crystal	space group	system	theory	remark	total reaction energy per atom removed [eV]
Al<sub>2</sub>O<sub>3</sub> (bulk)	R-3c	etch reaction 1/2 Al2O3(s) + 3 HCl(g) + 2 CO(g) → AlCl3(CO)2(g) + 1.5 H2O(g)	RPBE//r²SCAN+rVV10	only r2SCAN+rVV10 has a lab check's verdict; the last uptake includes an O atom's return to its site	-0.04
5-fold site of α-AlF<sub>3</sub>(01-12)	-	reaction Al* + 3 F* + 2 PMe3(g) → Al vacancy + AlF3(PMe3)2(g) at a top Al atom (originally bonded to 5 F), cell area 1.92 nm²	HSE06-D3(BJ)//r²SCAN+rVV10	not checked against measurements	2.93